First-principles data

rVV10 run on Sb6S2Te7 (P-1), neutral S interstitial (S_i), 30-atom cell finished: largest shift of a host atom = 0.844 Å
r2SCAN meta-GGA run on MgY4Te5 (I4/m), neutral Y interstitial (Y_i), 30-atom cell finished: largest shift of a host atom = 2.572 Å
r2SCAN meta-GGA run on In4GaAsSb4 (R3m), neutral As interstitial (As_i), 30-atom cell finished: largest shift of a host atom = 1.650 Å
r2SCAN+rVV10 run on MnFeBr4 (R-3m), neutral H in an interstitial position (H_i), 24-atom cell (remark: doubtful: the cell, or its vacuum, may be too small for this result) finished: largest shift of a host atom = 0.701 Å
r2SCAN meta-GGA run on Mg3Si2 (P4/mbm), neutral Kr interstitial, 40-atom cell finished: largest shift of a host atom = 0.678 Å
r2SCAN meta-GGA run on Zr4Zn2In5 (P2/m), neutral Zn interstitial, 33-atom cell finished: largest shift of a host atom = 0.321 Å
r2SCAN meta-GGA run on LaZrN2 (R-3m), neutral N interstitial (N_i), 28-atom cell (remark: doubtful: the result may have an error that comes from the set-up or the analysis) finished: largest shift of a host atom = 0.743 Å
r2SCAN meta-GGA run on Ca2Pt4Zn3Ga (P-4m2), neutral Ca interstitial (Ca_i), 30-atom cell finished: largest shift of a host atom = 1.368 Å
r2SCAN+D3(BJ) run on ZrTi2Sn2S10 (P3m1), neutral Li interstitial, 45-atom cell finished: largest shift of a host atom = 0.233 Å
r2SCAN meta-GGA run on Nb2In (I4/mmm), neutral Nb monovacancy (V_Nb), 27-atom cell finished: largest shift of a host atom = 0.127 Å
r2SCAN meta-GGA run on Y8BiTe4Se3 (R-3m), neutral Se interstitial (Se_i), 32-atom cell finished: largest shift of a host atom = 0.705 Å
r2SCAN+D3(BJ) run on Hf2ZrTiSe8 (P3m1), neutral F in an interstitial position (F_i), 36-atom cell finished: largest shift of a host atom = 0.524 Å
r2SCAN meta-GGA run on Ba2Mg3Zn (R-3m), neutral O in an interstitial position (O_i), 24-atom cell finished: largest shift of a host atom = 0.653 Å
HSE06 hybrid DFT run on Ca2TiO4 (Fddd), neutral Ca interstitial (Ca_i), 28-atom cell finished: largest shift of a host atom = 0.536 Å
HSE06 hybrid DFT run on HfSn3O8 (Cm), neutral O interstitial (O_i), 36-atom cell finished: largest shift of a host atom = 0.516 Å
DFT (PBEsol) run on CsNbP2O8 (C2/m), neutral Cu in an interstitial position (Cu_i), 36-atom cell finished: largest shift of a host atom = 0.490 Å
r2SCAN meta-GGA run on Mg4AuSn (R-3m), neutral Au interstitial (Au_i), 24-atom cell finished: largest shift of a host atom = 0.067 Å
r2SCAN meta-GGA run on CsRbHOCl (Cm), neutral O interstitial (O_i), 30-atom cell finished: largest shift of a host atom = 1.224 Å
HSE06 hybrid DFT run on NaY3SiS7 (P63), neutral Si interstitial (Si_i), 24-atom cell finished: largest shift of a host atom = 1.113 Å
r2SCAN meta-GGA run on SrTcO3 (Imma), neutral H interstitial, 30-atom cell finished: largest shift of a host atom = 0.541 Å
r2SCAN+D3(BJ) run on CdHg2S2Se (C2), neutral Cd interstitial (Cd_i), 24-atom cell finished: largest shift of a host atom = 1.129 Å
r2SCAN meta-GGA run on Ca3Bi2Sb (P-31m), neutral Sb interstitial (Sb_i), 36-atom cell finished: largest shift of a host atom = 0.469 Å
r2SCAN meta-GGA run on TiTa3O6 (R-3), neutral H interstitial, 40-atom cell finished: largest shift of a host atom = 0.023 Å
r2SCAN meta-GGA run on Zr3Co2In3 (P31m), neutral In interstitial, 24-atom cell finished: largest shift of a host atom = 2.498 Å
r2SCAN meta-GGA run on Zr5Ga2Sb (Fmmm), neutral Ga interstitial (Ga_i), 32-atom cell finished: largest shift of a host atom = 0.549 Å
r2SCAN meta-GGA run on HfNb5C4 (P-1), neutral Nb interstitial (Nb_i), 30-atom cell finished: largest shift of a host atom = 1.052 Å
r2SCAN+D3(BJ) run on Hf4ZrS9Se (P3m1), neutral S interstitial (S_i), 45-atom cell finished: largest shift of a host atom = 1.044 Å
HSE06 hybrid DFT run on SnAl2O4 (Ama2), neutral Cu in an interstitial position (Cu_i), 42-atom cell finished: largest shift of a host atom = 0.109 Å
r2SCAN meta-GGA run on YGa6 (P4/nbm), neutral Ga interstitial (Ga_i), 28-atom cell (remark: doubtful: the result may have an error that comes from the set-up or the analysis) finished: largest shift of a host atom = 1.816 Å
r2SCAN meta-GGA run on CaThI6 (R-3), neutral Ca interstitial (Ca_i), 32-atom cell finished: largest shift of a host atom = 3.248 Å
HSE06 hybrid DFT run on Cd2Zn4S5Se (Cm), neutral Se interstitial (Se_i), 36-atom cell finished: largest shift of a host atom = 1.155 Å
r2SCAN meta-GGA run on Ba2ZnNAs (P21/m), neutral As interstitial (As_i), 30-atom cell finished: largest shift of a host atom = 1.609 Å